Compound & Symmetry & Theory & Remark & K_0 [GPa] & measured \\
\hline
PbGeSi14 & P-42m & PET-MAD-S 1.6 (machine-learned potential) & - & 80 & - \\
CoPtNi2 & P2/m & SevenNet-0 (machine-learned potential) & - & 240 & - \\
ordered MgSe0.5Te0.5 & R3m & PET-OMat-S (machine-learned potential) & - & 39 & - \\
ordered In0.5Ga0.5AlO3 & Cm & SevenNet-0 (machine-learned potential) & - & 146 & - \\
InSb & - & PET-OMat-S (machine-learned potential) & - & 38 & bulk modulus 47 GPa (zincblende) \\
Zn4SSeTe2 & P3m1 & PET-OMAD-S (machine-learned potential) & - & 56 & - \\
WNi2Al & Fm-3m & DFT-r2SCAN & - & 231 & - \\
HgBrI & P-4m2 & DFT (LDA) & doubtful: it relaxed to a cell whose proportions differ from the given one's by over 8% & 26 & - \\
cubic perovskite BaTiO3 & - & DFT-PBE & - & 161 & bulk modulus 200 GPa (cubic perovskite) \\
Ti4Hf2CN & P-3m1 & PET-OMat-S (machine-learned potential) & - & 124 & - \\
ordered LuGa0.5Al0.5O3 & R3 & MACE-MPA-0 (machine-learned potential) & - & 150 & - \\
Zn3SSeTe & P3m1 & DFT-PBEsol & - & 62 & - \\
CsPbClBr2 & P4/mmm & PET-OMAD-S (machine-learned potential) & - & 22 & - \\
diamond cubic Sn & - & GFN1-xTB (tight binding) & - & 59 & bulk modulus 42.5 GPa (semiconducting form) \\
CdHgI4 & P-4m2 & PBE+D3(BJ) & - & 14 & - \\
1T-PtTe2 & - & DFT (LDA) & - & 72 & - \\
ordered Ta0.25Nb0.75P & Pmm2 & DFT-PBE & - & 192 & - \\
Mg6ZnS7 & I-4m2 & MACE-MPA-0 (machine-learned potential) & - & 58 & - \\
In3Au5Se4 & C2/m & MACE-MPA-0 (machine-learned potential) & - & 25 & - \\
ScInGa2S6 & P-3m1 & SevenNet-l3i5 (machine-learned potential) & - & 74 & - \\
rock-salt LaAs & Fm-3m & DFT-PBEsol & - & 72 & bulk modulus 92 GPa \\
Ag & - & DFT (LDA) & - & 139 & bulk modulus 100.7 GPa (300 K) \\
wurtzite BN & - & PET-OMat-S (machine-learned potential) & - & 360 & bulk modulus 400 GPa (wurtzite, 300 K) \\
Ba2AlTaO6 & P4/mmm & DFT (LDA) & - & 185 & - \\